Calculated properties

- Ba2Sr3Ag4 [P21/c, monoclinic]: DFT-r2SCAN (ρλ)_max (worst transport axis) 45.8 ×10⁻¹⁶ Ω m²
- PdAg8Au3 [P2/m, monoclinic]: DFT-r2SCAN (ρλ)_max (worst transport axis) 12.9 ×10⁻¹⁶ Ω m²
- CaPd2AsP [I4mm, tetragonal]: DFT-r2SCAN (ρλ)_max (worst transport axis) 16.8 ×10⁻¹⁶ Ω m²
- MnPd4Pt4 [I4/mmm]: DFT-r2SCAN (ρλ)_max (worst transport axis) 8.30 ×10⁻¹⁶ Ω m², degree of transport spin polarisation 18 %
- Sc2FePdC [P4/mmm, tetragonal]: DFT-r2SCAN (ρλ)_max (worst transport axis) 15.0 ×10⁻¹⁶ Ω m²
- La2Ni3RhSb4 [P-4m2, tetragonal]: DFT-r2SCAN (ρλ)_max (worst transport axis) 35.4 ×10⁻¹⁶ Ω m²
- ZrIn2Sb [P4mm, tetragonal]: DFT-r2SCAN (ρλ)_max (worst transport axis) 18.4 ×10⁻¹⁶ Ω m²
- CrPd6Cu [P4/mmm, tetragonal]: DFT-r2SCAN (ρλ)_max (worst transport axis) 12.0 ×10⁻¹⁶ Ω m²